Calculated properties

DFT-LDA gives InGaAsSb in P3m1 (at 1.5 GPa) an average volume per atom of 27.0 Å3/atom.